Simulation summary

## clean monoclinic HfO2(-111), ordered monolayer of the carboxylic acid C9H18O2 (R-COOH → RCOO* + H*, R = octyl, H* on a surface anion)
r²SCAN+rVV10 on rev-vdW-DF2 geometries results
remark: this kind of calculation missed its lab check
coverage Γ with the lowest energy per adsorbed molecule (2.29 or 4.58): 2.29 molecules/nm²